Computed values

crystal, space group, theory, result
Ti2RhPtAl2, P-6m2, PBEsol, bulk modulus 173 GPa
BaHfSb2O8, C2/m, GW (G0W0 from HSE06), calculated band gap E_g 5.39 eV